Computed values

1. the aqueous cleavage of the Si-Cl bond of Si(SiH3)3-Cl (a cluster model of silicon after a halogen's etch) by OH⁻, 6 further explicit waters, etchant at 1 mol/L, direct path with no adduct: LC-ωPBE-D3(BJ)/SMD//B3LYP-D4 (remark: this method missed its lab check; rough, as its top isn't a saddle) Gibbs free energy barrier at 25 °C (largest rise from the reactants or any preceding minimum) 28.1 kJ/mol, log10 of the reaction rate per bond in 1/s from the Eyring equation at 25 °C with 1 M etchant 7.9
2. aqueous cleavage of the Ge-Ge bond of Ge(OH)2-Ge on an edge of a ten-atom cage cut from germanium and capped with H, as on a (100) face (a cluster model of germanium) by water, 3 further explicit waters, in pure water, direct path with no adduct: ωB97M-V/C-PCM//B3LYP-D4 (remark: this method missed its lab check; rough, as its top isn't a saddle; ωB97M-V's barriers for Ge and SiGe are far above those from measured etch rates) Gibbs free energy barrier at 25 °C (largest rise from the reactants or any preceding minimum) 130.4 kJ/mol, log10 of the reaction rate per bond in 1/s from the Eyring equation for pure water at 25 °C -10.1